Sr₄GeN₄ in P2₁/c, no. 14; r2SCAN; first-neighbor distance r(Ge–N) 1.90 Å; first-neighbor distance r(Sr–N) 2.52 Å
Ba6Zn5 in Immm; r2SCAN; first-neighbor distance r(Ba–Zn) 3.44 Å
C10H18N2NiO8 in P21/c; r²SCAN+rVV10; first-neighbor distance r(H–O) 0.99 Å; first-neighbor distance r(H–C) 1.09 Å; first-neighbor distance r(C–O) 1.25 Å; first-neighbor distance r(N–C) 1.33 Å; first-neighbor distance r(Ni–O) 2.04 Å
C₂H₈CdCl₃N in P2₁/c, no. 14; r²SCAN+rVV10; first-neighbor distance r(N–H) 1.03 Å; first-neighbor distance r(H–C) 1.08 Å; first-neighbor distance r(H–Cl) 2.42 Å; first-neighbor distance r(Cd–Cl) 2.59 Å
NiSbSe in Pmn2₁, no. 31; r2SCAN; first-neighbor distance r(Ni–Se) 2.44 Å; first-neighbor distance r(Ni–Sb) 2.54 Å
radium europium niobium oxide Ra₂EuNbO₆ in Fm-3m, no. 225; r2SCAN; first-neighbor distance r(Nb–O) 2.00 Å; first-neighbor distance r(Eu–O) 2.30 Å; first-neighbor distance r(Ra–O) 3.05 Å
SrTi₂Sb₂O in P4/mmm, no. 123; r2SCAN; first-neighbor distance r(Ti–O) 2.04 Å; first-neighbor distance r(Ti–Sb) 2.88 Å; first-neighbor distance r(Sr–Sb) 3.49 Å
Mg-Nb-Fe compound Mg₃NbFe₈ in R3m, no. 160; r2SCAN; nearest-neighbour spacing d(Fe–Fe) 2.44 Å; first-neighbor distance r(Mg–Fe) 2.86 Å; first-neighbor distance r(Nb–Fe) 2.86 Å
CaMo₂Si₂C in P4/mmm, no. 123; r2SCAN; first-neighbor distance r(Mo–C) 2.09 Å; nearest-neighbour spacing d(Si–Si) 2.40 Å; first-neighbor distance r(Ca–C) 2.71 Å
Mg-Ta-Pt compound MgTa₄Pt₅ in P4/mmm, no. 123; r2SCAN; first-neighbor distance r(Mg–Pt) 2.78 Å; first-neighbor distance r(Ta–Pt) 2.80 Å; nearest-neighbour spacing d(Pt–Pt) 2.83 Å; nearest-neighbour spacing d(Ta–Ta) 2.83 Å
Mo-Fe-Pt compound MoFe₂Pt₅ in Pbam, no. 55; r2SCAN; first-neighbor distance r(Mo–Pt) 2.69 Å; first-neighbor distance r(Fe–Pt) 2.71 Å; nearest-neighbour spacing d(Pt–Pt) 2.73 Å
Au-Ga-Bi compound Au₄GaBi₅ in C2/m, no. 12; r²SCAN+rVV10; first-neighbor distance r(Au–Ga) 2.61 Å; first-neighbor distance r(Au–Bi) 2.87 Å
Ba-Zn-In compound BaZnIn in P-6m2, no. 187; r2SCAN; first-neighbor distance r(Zn–In) 2.86 Å; first-neighbor distance r(Ba–Zn) 3.61 Å
Hf-Ru-Sn compound Hf₃Ru₄Sn in Pmmm, no. 47; r2SCAN; first-neighbor distance r(Hf–Ru) 2.77 Å; first-neighbor distance r(Ru–Sn) 2.78 Å
thallium beryllium manganese telluride TlBeMnTe₃ in Cmcm, no. 63; r²SCAN+rVV10; first-neighbor distance r(Be–Te) 2.45 Å; first-neighbor distance r(Mn–Te) 2.80 Å; first-neighbor distance r(Tl–Te) 3.44 Å
CaBi₆O₄(AsO₄)₄ in P-1, no. 2; r2SCAN; first-neighbor distance r(As–O) 1.69 Å; first-neighbor distance r(Bi–O) 2.11 Å; first-neighbor distance r(Ca–O) 2.35 Å
strontium neptunium oxide Sr₂NpO₅ in C2/c, no. 15; r²SCAN+U; first-neighbor distance r(Np–O) 1.96 Å; first-neighbor distance r(Sr–O) 2.45 Å
LiSc2SbO6 in R3; r2SCAN; first-neighbor distance r(Sb–O) 1.97 Å; first-neighbor distance r(Li–O) 2.03 Å; first-neighbor distance r(Sc–O) 2.05 Å
VTe4Br in C2/c; r²SCAN+rVV10; first-neighbor distance r(V–Te) 2.75 Å; nearest-neighbour spacing d(Te–Te) 2.76 Å; first-neighbor distance r(Te–Br) 3.03 Å
rubidium strontium vanadium bromide RbSrVBr₆ in P-31c, no. 163; r²SCAN+U+rVV10; first-neighbor distance r(V–Br) 2.56 Å; first-neighbor distance r(Sr–Br) 3.03 Å; first-neighbor distance r(Rb–Br) 3.34 Å
Na₃ScAs₂Se₆ in C2/m, no. 12; r2SCAN; first-neighbor distance r(As–Se) 2.71 Å; first-neighbor distance r(Sc–Se) 2.72 Å; first-neighbor distance r(Na–Se) 2.97 Å
potassium neptunium tin bromide K₂NpSnBr₈ in P2/m, no. 10; r²SCAN+U; first-neighbor distance r(Np–Br) 2.76 Å; first-neighbor distance r(Sn–Br) 2.85 Å; first-neighbor distance r(K–Br) 3.15 Å
GaBrCl in C2/m, no. 12; r²SCAN+rVV10; first-neighbor distance r(Ga–Br) 2.30 Å; first-neighbor distance r(Ga–Cl) 2.34 Å
magnesium iron tungsten oxide Mg₂FeWO₆ in P2₁/c, no. 14; r²SCAN+U; first-neighbor distance r(W–O) 1.91 Å; first-neighbor distance r(Fe–O) 1.97 Å; first-neighbor distance r(Mg–O) 2.04 Å